Simulation summary

- cubic In2MnCdF6 (#225): OFR2 (remark: not the ground state) largest spin moment on one atom 4.524 μB
- orthorhombic Cu2SnGeO6 (#25): rSCAN (remark: not the ground state) largest spin moment on one atom 0.675 μB
- triclinic NiNbVO6 (#1): vdW-DF-C09 largest spin moment on one atom 1.532 μB
- cubic Ba2CrNbS6 (#225): LAK (remark: not the ground state) largest spin moment on one atom 2.858 μB
- rhombohedral SrVF6 (#166): GGA-PBEsol largest spin moment on one atom 0.815 μB
- monoclinic K3MgCoBiO6 (#5): r²SCAN largest spin moment on one atom 2.671 μB
- orthorhombic Cr2InGaO8 (#44): HSE largest spin moment on one atom 1.200 μB
- trigonal cerium oxytelluride (#164): HISS largest spin moment on one atom 0.939 μB
- cubic Mg3NiO4 (#221): LDA largest spin moment on one atom 1.089 μB
- Li3CeBi2 (P-3m1): GGA-PBEsol largest spin moment on one atom 0.949 μB
- AgCr2BiF8 (I422): PBEsol+U largest spin moment on one atom 3.784 μB
- cubic Ra2LaOsO6 (#225): r2SCAN+rVV10 (remark: not the ground state) largest spin moment on one atom 1.607 μB
- rhombohedral ZnCrF6 (#148), +2.4% uniaxial strain along [0001]: LDA+U (remark: doubtful: the cell isn't fully relaxed) largest spin moment on one atom 2.048 μB, energy relative to the unstrained cell 2.568 meV/atom, uniaxial stress, positive in tension 2.409 GPa
- rhombohedral yttrium chromite (#167), on the lattice of LaCrO3: rVV10+U largest spin moment on one atom 2.753 μB [experiment: unstrained YCrO3 (Pnma): ordered moment 2.96 μB (for Cr, 4.2 K)]
- trigonal BeMn3Te4 (#156), on the lattice of BeCd3Te4: HSE largest spin moment on one atom 4.563 μB
- cubic NaMoAl2F6 (#225), on the lattice of NaMoTl2F6: HISS largest spin moment on one atom 2.013 μB
- trigonal LaRuBiO6 (#149): r2SCAN+rVV10 largest spin moment on one atom 1.455 μB
- orthorhombic Li3IrO4 (#65): HSE (remark: not the ground state) largest spin moment on one atom 0.943 μB
- tetragonal Rb2MnSnS4 (#121): r2SCAN+rVV10 largest spin moment on one atom 4.442 μB
- tetragonal VTl2F4 (#139): AM05+U largest spin moment on one atom 2.705 μB
- cubic BaSrCrTaO6 (#216), at 4 GPa: mTASK (remark: not the ground state) largest spin moment on one atom 3.007 μB
- cubic molybdenum dioxide (#225): PBEsol+SOC largest spin moment on one atom 1.786 μB, largest orbital moment on one atom, in size 0.071 μB
- orthorhombic CoPt3O6 (#65), at 4 GPa: GGA-PBEsol (remark: not the ground state) largest spin moment on one atom 2.529 μB
- LaCeY6Ag4 (I4/mmm): PBEsol+SOC largest spin moment on one atom 0.557 μB, largest orbital moment on one atom, in size 0.318 μB, energy of mixing from LaY3Ag2 and CeY3Ag2 in the P4/mmm structure 7.474 meV/atom